Computed values

Task: estimate the r2SCAN result for NiRh2Sb3Te3 (space group P2_1/c, No. 14).
Answer: net magnetic moment μ 0.00 μB/atom